Computed values

formula; space group; theory; net spin moment [μB per atom]
Mn2Rh4SnGe; P4/nmm; DFT-r2SCAN; 1.3
CsSnVF6; Imma; r2SCAN+U; 0.0